DFT results

HfCu2Si2 [I4/mmm] was studied in r2SCAN, where its density ρ equals 8.57 g/cm^3, its E_compound − E_competing phases equals 16 meV/atom, its cohesive energy equals 5.09 eV per atom and its density of states at the Fermi level equals 0.21 per eV per atom.

Y3PtTeI2 [R3m] was studied in optB86b-vdW, where its density ρ equals 6.58 g/cm^3, its E_compound − E_competing phases equals 20 meV/atom and its density of states at the Fermi level equals 0.64 per eV per atom.